Q: What does optB88-vdW//rev-vdW-DF2 give for the H-loss step C2H2* → CHC* + H* on the ScSi(010) slab (Sc/Si-terminated, bulk cell edges c < a < b) (remark: the same calculation in rev-vdW-DF2 missed its lab check)?
A: The forward activation barrier from the adsorbed reactant is 0.90 eV and the ETS relative to the gas-phase reactant is -1.15 eV.

Q: What does PBEsol ΔSCF on r2SCAN+rVV10 geometries give for a Cl atom (in Cl4W; bonded to W, and to W of the surface; one of 3 alike) of reacted WCl6 (split into Cl4W (on W) and 2 × Cl (on W)) on pristine W(110) (adsorbate coverage of 0.88 per nm²) (remark: its lab check passed, but had no case like this; other products may be lower)?
A: The Cl 2p3/2 BE (vs. EF, one-point calibration to experiment) is 199.09 eV.

Task: estimate the HSE06 hybrid DFT result for a defect pair of an oxygen substitutional on nitrogen and a titanium substitutional on aluminum in wurtzite AlN (No. 186) (charge 0, spin 1, about Cs symmetry, nucleus: Ti with 3 N at 2.06 to 2.14 Å and 1 O at 2.16 Å, part of the defect and with the most spin).
Answer: ∫(ρ↑ − ρ↓) dV over the atom's Voronoi cell 1.633 electrons, s contribution to the site's PAW-sphere spin magnetisation 0.011 electrons, p contribution to the site's PAW-sphere spin magnetisation 0.013 electrons and d-projected spin magnetization within the atom's PAW sphere 1.495 electrons

Task: estimate the r2SCAN+rVV10 result for wurtzite AlN with In on 8.33% of the cation sites and Y on 8.33% of the cation sites (stress-free, one quasi-random Al40In4Y4N48 cell, lowest unconstrained path found for polarization reversal in 48 formula units) (remark: not checked against measurements).
Answer: energy barrier for polarization reversal 82.9 meV per formula unit

Q: What does DFT (PBEsol) give for Ru diffusion along the coincidence interface of Cu(111) with Ta-terminated WC-type TaN(0001) (commensurate 4:3 interface supercell, rotated 30°, TaN strained -0.6%/-0.6%) (remark: the same calculation in r2SCAN missed its lab check; an idealized interface; may depend on the cell's width)?
A: The Ru_Cu–V_Cu pair migration barrier along [-101] is 1.21 eV and the Ru_Cu–V_Cu pair migration barrier along [1-21] is 1.21 eV.

Q: What does r2SCAN meta-GGA give for an O atom (bonded to 1 In and 3 Zn; 3.65 Å from the defect) at interstitial H (charge -1; as a hydroxyl; nearest metals Zn at 2.5 Å, Zn at 2.5 Å, In at 2.7 Å, In at 2.9 Å and Zn at 3.0 Å) in amorphous In-Zn mixed oxide with a molar In-to-Zn ratio of 1:2 (remark: not checked against measurements; a learned potential made the glass; it may ionize in a larger cell; metals trap two of the electrons, and in HSE06 such forms are almost never as stable as charge +1; includes a lasting rearrangement of the glass; without the cell's charged background, about 0.2 eV higher per unit of positive charge; with the core hole its sign may differ)?
A: The initial-state O 1s core-level binding energy shift relative to the O average in the defect-free film is -0.05 eV and the O 1s binding energy shift in the initial-state approximation, relative to the same atom without the defect is -0.47 eV.

Task: estimate the r2SCAN+rVV10//rev-vdW-DF2 result for the reaction Cu(Me-amd)* → Cu(CH3NC(CH3)NCH2)* + H* on Al-terminated θ-CuAl2(001) precovered with 21.9 Cu per nm² (1.46 nm² cell, Me-amd: N,N'-dimethylacetamidinate) (remark: the same calculation in rev-vdW-DF2 missed its lab check on clean surfaces' barriers; the layer has a lower arrangement that the search missed; the surface itself rearranges; counts from the reactant's rearranged layer; the top may be too high, as its layer is in a higher form than the reactant's; the layer is metastable; the clean surface was searched harder than the layer; the clean surface's value is doubtful).
Answer: ΔETS relative to the clean surface (gas-phase reference for both) 0.03 eV

Q: What does B3LYP-D4/C-PCM give for the first intermediate in the aqueous cleavage of the Si-N bond of Si(OSiH3)(NH2)2-NHSiH3 (a cluster model of silicon oxynitride) by HF with HCl (3 further explicit waters, etchant at 1 mol/L, its parts already together, associative path; at this point: adduct)?
A: The length of the Si–N bond to the leaving group is 1.711 Å, the internuclear separation R(Si–F) of the new bond is 1.713 Å and the bond angle between the newly attached and departing groups is 91 °.

Q: What does HSE06 on r2SCAN geometries give for a Zn atom (bonded to 4 O; 3.93 Å from the defect) at an O vacancy (charge +2; the missing O was bonded to 2 In and 2 Zn; nearest metals Zn at 2.0 Å, In at 2.4 Å, Zn at 2.6 Å, In at 2.9 Å and Zn at 3.3 Å) in amorphous In-Zn mixed oxide with a molar In-to-Zn ratio of 1:5 (remark: such values missed their lab check; a learned potential made the glass)?
A: The ⁶⁷Zn quadrupole coupling C_Q (eQV_zz/h) is -18.0 MHz.

Q: What does DD-PBE0 on HSE06 geometries give for a defect pair of an indium substitutional on gallium and a vacant gallium site in wurtzite GaN (No. 186) (charge -2, spin 1/2, about Cs symmetry, nucleus: N with 3 Ga at 1.85 to 1.86 Å, 3.41 Å from the atom with the most spin, mean of 2 alike)?
A: The a_iso(¹⁴N) is 3.89 MHz, the ¹⁴N dipolar HFCC A_dip (A∥ = A_iso + 2A_dip) is 2.20 MHz, the ¹⁴N nuclear quadrupole coupling constant is -2.24 MHz and the ∫(ρ↑ − ρ↓) dV over the atom's Voronoi cell is 0.042 electrons.

Task: estimate the rev-vdW-DF2 result for subsurface O_i beneath Si/Ti-terminated Ti5Si3(0001) (least strongly bound atom of the O adlayer (10.4 nm⁻², 5 per cell), lowest-energy site at a depth of up to 2.15 Å, other adatoms remaining on the surface).
Answer: lowest of the three vibrational frequencies of O (host atoms fixed) 382 cm^-1, middle of the three vibrational frequencies of O (host atoms fixed) 414 cm^-1 and vibrational wavenumber of O in the frozen host (highest of its three modes) 453 cm^-1

Task: estimate the DD-r2SCAN result for a cadmium substitutional on gallium in monoclinic Ga2O3 (Ga site surrounded by 6 O atoms averaging 2.00 Å away, m_tot(q = +1) = 2 μB, m_tot(q = 0) = 1 μB).
Answer: (+/0) thermodynamic transition level above the valence band edge 1.29 eV and donor ionization energy (+/0) 4.25 eV

Task: estimate the r2SCAN with HSE06 band edges result for the boron interstitial in ordered Mg0.25Zn0.75Se (No. 215) (atomically ordered alloy) (remark: a lower state may be missing; an unsure finite-size correction; the host's gap may be too narrow).
Answer: (3+/+) thermodynamic transition level above the valence band edge 0.91 eV and (3+/+) thermodynamic transition level below the conduction band edge 1.73 eV

Q: What does r2SCAN on HSE06 geometries give for a defect pair of a hafnium substitutional on aluminum and a vacant oxygen site in corundum (Al2O3) (charge 0, spin 1/2, about C1 symmetry, nucleus: Hf with 5 O at 2.02 to 2.34 Å, part of the defect and with the most spin)?
A: The ∫(ρ↑ − ρ↓) dV over the atom's Voronoi cell is 0.521 electrons.

Q: What does RPBE//rev-vdW-DF2 give for Ni(iPr-dad)2 adsorbed on Ni/Si-terminated NiSi(111) precovered with 1.3 N(CH3)2 per nm² (1.54 nm² cell, iPr-dad: 1,4-diisopropyl-1,4-diazabutadiene) (remark: the same calculation in rev-vdW-DF2 missed its lab check on clean surfaces)?
A: The energy of adsorption (negative = exothermic) is 0.63 eV and the change in adsorption energy relative to the clean surface (positive = weaker binding) is -0.26 eV.

Q: What does HSE06 on r2SCAN geometries give for a vacant Ga site at the Ga-core Lomer edge dislocation in GaP (No. 216) (Burgers vector 1/2⟨110⟩, line along ⟨110⟩, glide plane (001), core structure: 5/7 ring, one defect per 15.4 Å of line) (remark: the same calculation in r2SCAN missed its lab check in Si; may be much too strong, as the cell's other dislocations add to the shear; includes the potential of a charged line, which depends on the cell; the crystal between the cell's cores is strongly sheared; a neighbour fills the vacancy at the core or in the bulk)?
A: The binding energy to the dislocation (positive = attractive) at a Fermi level 0.5 eV above the VBM is 3.13 eV and the binding energy to the dislocation (positive = attractive) at a Fermi level 1.59 eV above the VBM is 0.92 eV.